{"compound": "La₃Rh₄Ge₄", "space_group": "No. 139", "method": "PBEsol", "net magnetic moment [μB per atom]": 0.0}
{"compound": "ZnSe–ZnS alloy (42% ZnS) doped with N to 10^15.6 cm⁻³, grown at 1000 °C, anion share 0.22 and a hydrogen partial pressure of 10^0 bar, with a post-growth anneal at 450 °C", "method": "VASP (PBEsol with hybrid band edges)", "remark": "hydrogen from H2 or its compound with the anion, whichever gives it the lower chemical potential", "log10 of the holes per cm³": 14.05, "log10 of the compensating charge per cm³": 14.86, "supersaturation [eV]": -0.771}